DFT results

| Formula | Space group | Case | Method | Remark | Result |
|---|---|---|---|---|---|
| alpha-quartz SiO2 | P3221 | complex of a N substitutional on O and H in an interstitial position (N(O)–H(i)) | r²SCAN | - | association energy (> 0 is attractive) for (N(O)–H(i))[+] from N(O)[0] + H(i)[+] 1.22 eV; association energy (> 0 is attractive) for (N(O)–H(i))[0] from N(O)[−] + H(i)[+] 3.67 eV |
| diamond cubic Si | - | complex of substitutional Ge and substitutional Se (GeSi–SeSi) | HSE | - | association energy (> 0 is attractive) for Fermi level at the valence band maximum 0.09 eV; association energy (> 0 is attractive) for Fermi level in the middle of the gap 0.06 eV; association energy (> 0 is attractive) for Fermi level at the conduction band minimum 0.05 eV; association energy (> 0 is attractive) for neutral defects 0.05 eV |
| wurtzite GaN | P63mc | Be on Ga's site next to Be on Ga's site | HSE | the host may rearrange around Be_Ga–Be_Ga(+1) | association energy (> 0 is attractive) for (Be(Ga)–Be(Ga))[+] from Be(Ga)[0] + Be(Ga)[0] + h⁺ 1.10 eV |
| corundum (Al2O3) | - | complex of a Ge substitutional on Al and a Ti substitutional on Al (GeAl–TiAl) | HSE | - | association energy (> 0 is attractive) for (Ge(Al)–Ti(Al))[2+] from Ge(Al)[+] + Ti(Al)[+] -0.37 eV; association energy (> 0 is attractive) for (Ge(Al)–Ti(Al))[+] from Ge(Al)[+] + Ti(Al)[0] 0.08 eV; association energy (> 0 is attractive) for (Ge(Al)–Ti(Al))[−] from Ge(Al)[−] + Ti(Al)[0] 0.17 eV; association energy (> 0 is attractive) for (Ge(Al)–Ti(Al))[2−] from Ge(Al)[−] + Ti(Al)[−] -0.28 eV |